DFT results

aqueous species Bi(C5H7O2)(H2O)6²⁺, square antiprismatic, singlet, ligand bound by 2 carbonyl O; ligand, in any protonation state: acetylacetonate by B3LYP-D4/C-PCM with no outer waters -> shortest bond length from Bi to the ligand's carbonyl O 2.290 Å, longest bond length from Bi to the ligand's carbonyl O 2.317 Å, shortest Bi–OH2 bond length 2.520 angstrom, length of the longest bismuth–water bond 2.731 angstrom